First-principles data

BiSbTe3 (#12), free-standing 2D crystal, 2-layer slab / PBE+D3(BJ) / valence band maximum below the vacuum level: 4.81 eV
(110)-oriented PdAu surface (#221), 13.7 Å thick layer / PBE / DOS near EF (about ±0.2 eV): 0.746 states/eV per atom
PbSe (#63), free-standing 2D crystal, 3-layer slab / r²SCAN+rVV10 / EA: 3.25 eV [lab value: PbSe (Fm-3m): electron affinity = 4.2 eV]
HfTiSn2S5Se3 (#6) / LDA (remark: doubtful: it includes the strain energy of another functional's geometry) / formation energy per atom: -0.88 eV/atom
LaB6 (#221), yttrium on the lanthanum site (YLa), substituted fraction x = 1/8 / PBE (remark: doubtful: it includes the strain energy of another functional's geometry) / energy of substitution: 0.93 eV
tetradymite-type Sb2SeTe2 (#166), free-standing 2D crystal, 1 monolayer / HSE06 / EA: 4.14 eV
(11-20)-oriented InBP2 surface (#160), 7.2 Å thick layer / MACE-MPA-0 (machine-learned potential) / surface formation energy: 0.05 J/m2
3R-NbS2, free-standing 2D crystal, 5-layer slab / rev-vdW-DF2 / vacuum work function: 6.32 eV